Computed values

Task: estimate the rev-vdW-DF2 result for SnCl4 on an otherwise clean Ru(0001) surface (coverage 0.99 per nm², reacted: split into Sn (on Ru) and 4 × Cl (on Ru), 4 Sn-Cl bonds opened).
Answer: shortest adsorbate–surface Sn–Ru distance 2.66 angstrom